First-principles data

| Crystal | Symmetry | System | Functional | Result |
|---|---|---|---|---|
| α-VSr2O4(001) slab | I4/mmm | film 6.3 angstroms in thickness | PBEsol | magnetic moment per atom 0.10 μ_B/atom |
| cadmium | - | film, in (001) orientation,, about 11 Å thick, with zinc in place of the outermost cadmium | PBE | density of states N(E) averaged over approximately E_F ± 0.2 eV 0.454 states/eV per atom |
| orthorhombic NbYSi4 | Amm2 | - | PBE | volume 17.3 Å3/atom |
| Li2F | P-3m1 | - | SevenNet-0 (machine-learned potential) | volume 12.9 Å3/atom |